| crystal | symmetry | system | functional | result |
|---|---|---|---|---|
| BaSrSc₄In₂Ga₂ | Amm2 | - | HISS | density of states within about 0.2 eV of the Fermi level 0.688 states/eV per atom |
| Ti₂Ru | P4/mmm | - | HSE06 hybrid DFT | density of states within about 0.2 eV of the Fermi level 0.583 states/eV per atom |
| WRuCoPd | Pmmm | - | DFT-LDA | density of states within about 0.2 eV of the Fermi level 0.766 states/eV per atom; mean Fermi velocity 2.992 10⁵ m/s; spin polarisation near the Fermi level -5.55 %; largest spin moment on one atom 0.539 μB |
| Ti2GaGe3 | Amm2 | - | r2SCAN meta-GGA | density of states within about 0.2 eV of the Fermi level 0.306 states/eV per atom |
| Sc₂MgZn | P4/mmm | - | SCAN | density of states within about 0.2 eV of the Fermi level 0.933 states/eV per atom |
| Fe₂AlSi | P4/mmm | (100) biaxial strain, ε∥ = -3.6%, ε⊥ = 0 | DFT-LDA | density of states within about 0.2 eV of the Fermi level 0.746 states/eV per atom; mean Fermi velocity 3.192 10⁵ m/s; energy relative to the unstrained cell 51.46 meV/atom; mean in-plane stress, positive in tension -24.11 GPa |
| BaSrZn₄ | Imm2 | - | rev-vdW-DF2 | density of states within about 0.2 eV of the Fermi level 0.623 states/eV per atom |
| Ba2Zn4AlGaIn2 | Amm2 | - | r2SCAN meta-GGA | density of states within about 0.2 eV of the Fermi level 0.380 states/eV per atom |
| LiZrSe₂ | P-3m1 | -0.75% [0001] uniaxial strain | DFT (PBEsol) | density of states within about 0.2 eV of the Fermi level 0.391 states/eV per atom; mean Fermi velocity 5.363 10⁵ m/s; energy relative to the unstrained cell 0.297 meV/atom; uniaxial stress, positive in tension -0.621 GPa |
| LaZn3 | Pmmn | - | SOGGA | density of states within about 0.2 eV of the Fermi level 0.688 states/eV per atom |
| LaPdGe₂Si | I4mm | (100) in-plane biaxial strain of +1% | DFT (PBEsol) | density of states within about 0.2 eV of the Fermi level 0.259 states/eV per atom; mean in-plane stress, positive in tension 1.203 GPa |
| Mn₂C | I4/mcm | keeping the Mn₂B lattice | DFT-LDA | density of states within about 0.2 eV of the Fermi level 1.356 states/eV per atom; spin polarisation near the Fermi level 6.98 %; largest spin moment on one atom 0.114 μB |